Computed values

NiSi (#62), gallium atoms randomly occupying silicon lattice sites, 3.1 per 100 lattice sites, or 6% of the Si sites, atoms at rest, averaged over directions | r2SCAN + Kubo-Greenwood on PBEsol geometries (remark: the extrapolation to zero broadening is over 20% unsure; may be somewhat high, as the method gives the perfect crystal a resistivity too) | residual resistivity 4.3 μΩ cm | residual resistivity per defect concentration 1.4 μΩ cm per % of sites